DFT results

| crystal | system | functional | remark | max. Ru-C bond length (substrate-adsorbate) [angstrom] |
|---|---|---|---|---|
| clean (110) surface of RuAl | surface Ru atom (bonded to H, 6 Al and 4 Ru, and to 2 C of the adsorbate; 0.2 Å above the adsorbate-free surface's top heavy atom; one of 2 alike) beside reacted GaEt3 (split into C2H5Ga (on Al and Ru) and 2 × C2H5 (on Ru)), surface coverage 1.00 nm⁻² | r2SCAN+rVV10 | other products may be lower | 2.35 |